DFT results

Y2ScAlO6 [P-6m2], at 6 GPa by MS2 -> electron band mass 0.88 m_e
h-BN [P63/mmc], (0001) in-plane biaxial strain of -2.25% by non-SCC DFTB+LJ (tight binding) -> electron band mass 0.53 m_e